Simulation summary

We ran r²SCAN on PrIrH6 [R-3m, #166] (remark: 4f moments left out) and found that its magnetic moment is 0.00 μB/atom. We ran r2SCAN+rVV10 on Na5Sr5Sm6SbS15 [I-4m2] and found that its cell volume per atom is 24.9 Å³ per atom. We ran r2SCAN+rVV10 on NaSc2Te4 [R-3m, #166] and found that its magnetic moment is 0.00 μB/atom. When the (101) face of Mg2PdTe2 [I-42d, #122] is calculated with r²SCAN, the E_surf is 0.53 J m⁻².